First-principles data

HSE06 gives K2HfF6 (space group Fm-3m) a calculated minimum direct band gap of 9.32 eV.
G₀W₀@r2SCAN (with r2SCAN's spin-orbit coupling added) gives Hg4BeSe5 (space group I-4) a calculated min. direct gap (G0W0, incl. SOC) of 0.43 eV and a calculated G0W0+SOC direct–fundamental gap difference of 0.00 eV.
r2SCAN+D4 predicts that Ge8Te7S (space group P-1) has an E_f of 0.0 eV atom⁻¹.
r²SCAN gives HfNiSi (space group Pnma) a shear modulus G of 115 GPa and an E of 286 GPa.
HSE06 predicts that Ag3PSe4 (space group Pmn2_1) has a calculated minimum direct band gap of 1.31 eV, a calculated SOC-corrected band gap of 1.31 eV, a calculated density of 5.50 g cm⁻³ and an energy relative to competing phases of -21 meV per atom.
r²SCAN predicts that La2GeS (space group I41/amd) has a net spin moment of 0.0 μB/atom.
r²SCAN gives a (010)-oriented surface of Mg2ZnTe3 (space group Cc) a surface energy σ of 0.3 J m⁻².
the study of a defect (r2SCAN+rVV10, against HSE06's band edges) predicts that the point defect Na_i in hexagonal GeSb4Te7 has a mid-gap defect formation energy in the most favourable chemical-potential limit of 0.90 eV and an interstitial formation energy at mid-gap (elemental reference) of -0.85 eV.
r²SCAN predicts that Mg4TeS3 (space group Pm-3m) has an E_f of -1.4 eV atom⁻¹.
r²SCAN predicts that NiAuSb2 (space group P-3m1) has an E_f of -0.1 eV atom⁻¹.
DD-r2SCANH with spin-orbit coupling gives NaLaOsH6 (space group F-43m) a bandgap difference (lowest direct − fundamental, DD-r2SCANH) of 0.26 eV.
r2SCAN+rVV10 gives the (001) surface of Sc2Ge2O7 (space group P21/m) (remark: perhaps lowered by a distortion) a surface energy σ of 1.1 J m⁻².
r²SCAN predicts that a (123)-oriented surface of Ba3Hg8Sn3 (space group Immm) has a r2SCAN molecular adsorption energy of NH3 of -0.73 eV.
band alignment in G0W0 (on r2SCAN's bands) gives a (110)-oriented surface of zincblende MgSe a G0W0 ionization potential of 7.85 eV and a G0W0 electron affinity of the most stable surface of 3.22 eV.
an optimally tuned hybrid with spin-orbit coupling gives sulvanite Cu3NbTe4 (space group P-43m) a calculated VBM–CBM gap of 1.6 eV.
r²SCAN gives a (021)-oriented surface of LaSnO (space group Cmcm) (remark: perhaps lowered by a distortion) a surface energy σ of 0.6 J m⁻².
r²SCAN gives half-Heusler TiNiSn (space group F-43m) a calculated density of 7.26 g cm⁻³, an energy relative to competing phases of -145 meV per atom and a cohesive energy of 4.75 eV atom⁻¹. Experimentally, TiNiSn (F-43m) has a density of 7.14 g/cm³ (AgAsMg type, powder, X-ray density).
r²SCAN predicts that a (11-23)-oriented surface of Mn3SiC (space group R-3m) (remark: perhaps lowered by a distortion) has a surface energy σ of 1.7 J m⁻².
r²SCAN predicts that a (110)-oriented surface of PtGeBi (space group P2/m) has an O adsorption energy (r2SCAN) of -0.04 eV, an adsorption energy of OH calculated with the r²SCAN functional of -0.32 eV and a r2SCAN adsorption energy of O relative to that of OH of 0.28 eV.
r2SCANh predicts that Zn15BeTi16O48 (space group R3) has a net spin moment of 0.0 μB/atom.
r2SCAN+rVV10 predicts that a (11-23)-oriented surface of Zn5TeSe4 (space group R3m) has a surface energy σ of 0.6 J m⁻².
r²SCAN predicts that Fe4CoAl2 (space group R3m) has an E_f of -0.2 eV atom⁻¹.
HSE06 predicts that fluoborite (Mg3(BO3)F3) has a calculated VBM–CBM gap of 7.7 eV.
B3LYP gives Y8ZrV7O32 (space group I-4) a calculated density of 4.71 g cm⁻³ and an energy relative to competing phases of 100 meV per atom.